Simulation summary

With r²SCAN+rVV10, we obtain for tetragonal LaCuAuGe2 in I-4m2 a DOS within ~0.2 eV of EF of 0.254 states/eV per atom.

With HISS, we obtain for trigonal TaNbSiC3 in P3m1 a DOS within ~0.2 eV of EF of 0.306 states/eV per atom, a shear modulus (VRH average) of 94.90 GPa, an E_Hill of 249.8 GPa, an elastic constant C11 of 407.5 GPa, an elastic constant C12 of 130.9 GPa and an elastic constant C13 of 134.3 GPa.

With hybrid DFT (HSE06), we obtain for tetragonal ScZr4Cu in P4/mmm a DOS within ~0.2 eV of EF of 0.955 states/eV per atom.

Calculations on Mo2CrMn3 in R-3m with hybrid DFT (HSE06) yield a DOS within ~0.2 eV of EF of 0.905 states/eV per atom, an elastic constant C11 of 409.0 GPa, an elastic constant C12 of 239.9 GPa, an elastic constant C13 of 266.0 GPa, an elastic constant C33 of 442.8 GPa and an elastic constant C44 of 62.04 GPa.

Calculations on tetragonal Mg6ZnGa in I4/mmm with hybrid DFT (HSE06) yield a DOS within ~0.2 eV of EF of 0.330 states/eV per atom.

Calculations on Sb4S5Te in C2/m with HSE03 yield a DOS within ~0.2 eV of EF of 0.039 states/eV per atom.

With DFT (r2SCAN), we obtain for cubic La2IrRh in Fm-3m a DOS within ~0.2 eV of EF of 0.506 states/eV per atom, a direction-averaged Drude plasma frequency of 3.265 eV and a mean ρ0 × λ over crystal directions of 24.48 10⁻¹⁶ Ω m².

Calculations on WAs2 in C2/m (-0.5% biaxial strain in the (001) plane) with SCAN yield a DOS within ~0.2 eV of EF of 0.321 states/eV per atom.

With r²SCAN+D3(BJ)-ATM, we obtain for Sc2ZrIn in P4/mmm a DOS within ~0.2 eV of EF of 0.851 states/eV per atom and an average vF of 3.248 10⁵ m/s.

Calculations on tetragonal CaGa6 in P4/mmm (in the unit cell of SrGa6) with DFT-PBEsol yield a DOS within ~0.2 eV of EF of 0.315 states/eV per atom.

With hybrid DFT (HSE06), we obtain for tetragonal Sr2BiF2 in I4/mmm a DOS within ~0.2 eV of EF of 0.126 states/eV per atom.

Calculations on CoSi in Pnma (+2.4% biaxial strain in the (001) plane, other dimensions held) with SCAN yield a DOS within ~0.2 eV of EF of 0.576 states/eV per atom.

Calculations on Zr2MoPd in P4/mmm with DFT (r2SCAN) yield a DOS within ~0.2 eV of EF of 0.619 states/eV per atom and an average vF of 4.029 10⁵ m/s.

Calculations on tetragonal LuCoBN in P4/nmm with DFT (r2SCAN) yield a DOS within ~0.2 eV of EF of 0.226 states/eV per atom.

With hybrid DFT (HSE06), we obtain for orthorhombic TiInSn in Cmcm (remark: doubtful: the k-mesh, or the interpolation on it, may be too coarse) a DOS within ~0.2 eV of EF of 0.356 states/eV per atom.

With DFT (r2SCAN), we obtain for tetragonal Ba2TaSnO6 in P4/mmm (uniaxially strained by +1.5% along [110], zero transverse strain) a DOS within ~0.2 eV of EF of 0.093 states/eV per atom, an elastic strain energy of 2.692 meV atom⁻¹ and a longitudinal stress in uniaxial tension (+) or compression (−) of 3.947 GPa.